a-SiO2 between two TiN(001) contacts (1.7 extra O/nm²), Si atom (bonded to 1 H at 1.50 Å and 3 O at 1.60 to 1.71 Å; bonded to the added H; 2.6 Å into the amorphous SiO2 from the electrode's outer plane) at H on O's site (2.0 Å into the amorphous SiO2 from the electrode's outer plane) in a stack | r2SCAN ΔSCF (remark: atoms' shifts narrowly missed their lab check; one small model of the interface; the oxide's binding energies are probably too high) | Si 2p CEBE (zero at EF, scale calibrated to one measured line) 102.93 eV